DFT results

Task: estimate the HSE06 result for substitutional N paired with a lattice vacancy (N_{Ge}–v_{Ge}) in diamond-cubic germanium (at the measured lattice, charge 0, spin 1/2, about Cs symmetry, nucleus: Ge with 4 Ge at 2.45 to 2.47 Å, 2.47 Å from the atom with the most spin, mean of 2 alike) (remark: probably depends on the cell's size; sensitive to the k-mesh; rough, as it's sensitive to the k-mesh; the isotropic part lacks core polarization).
Answer: isotropic ⁷³Ge hyperfine constant -5.84 MHz and b(⁷³Ge) (hyperfine tensor with A∥ = a + 2b) -2.42 MHz

Q: What does PBEsol on HSE06 geometries give for a N-for-O substitution paired with a N-for-O substitution (N_{O}–N_{O}) in α-quartz germanium oxide (charge +1, spin 1/2, about C1 symmetry, nucleus: Ge with 3 O at 1.72 to 1.74 Å and 1 N at 1.95 Å, 1.95 Å from the atom with the most spin) (remark: the isotropic part lacks core polarization)?
A: The isotropic ⁷³Ge hyperfine constant is 8.03 MHz and the b(⁷³Ge) (hyperfine tensor with A∥ = a + 2b) is 0.35 MHz.

Q: What does PBEsol on HSE06 geometries give for a Ge-for-Al substitution paired with a N interstitial (Ge_{Al}–Nᵢ) in wurtzite aluminum nitride (charge -1, spin 1/2, about Cs symmetry, nucleus: Ge with 4 N at 1.79 to 2.03 Å, part of the defect and with the most spin) (remark: this charge is never the stable one; the isotropic part lacks core polarization)?
A: The isotropic ⁷³Ge hyperfine constant is -378 MHz and the b(⁷³Ge) (hyperfine tensor with A∥ = a + 2b) is -11.4 MHz.

Q: What does PBEsol on HSE06 geometries give for Ni on Si's site in zinc-blende SiGe (space group F-43m) (an ordered alloy, charge -1, spin 1/2, about Cs symmetry, nucleus: Ge with 1 Ni at 2.35 Å and 3 Si at 2.39 to 2.44 Å, 2.35 Å from the atom with the most spin, mean of 2 alike) (remark: not the lowest state that a search found; not HSE06's ground state; the isotropic part lacks core polarization)?
A: The isotropic ⁷³Ge hyperfine constant is -44.0 MHz and the b(⁷³Ge) (hyperfine tensor with A∥ = a + 2b) is -4.27 MHz.